First-principles data

| compound | case | functional | remark | log10 of the uptake rate on W(110) over that on SiO2 (150 °C) | log10 of the uptake rate on W(110) over that on SiO2 (250 °C) | log10 of the uptake rate on W(110) over that on SiO2 (350 °C) |
|---|---|---|---|---|---|---|
| bare W(110) vs. a-SiO2 (4.1 OH/nm²) | initial uptake of tetrakis(dimethylamido)zirconium after the inhibitor aniline (100 Pa; a layer with a one-molecule gap in each cell wherever it stays), precursor partial pressure 10 Pa | transition-state theory on rev-vdW-DF2//r2SCAN+rVV10 (no better than guessing on published processes) | this method missed its lab check on sticking probabilities; first steps on ideal surfaces, not a film's selectivity; one patch of a glass that a learned potential made; the slab has a lower form; this approach missed its lab check on selectivity; uptake on SiO2 may be too high; uptake on W(110) may be too high | 0.0 | 0.0 | 0.0 |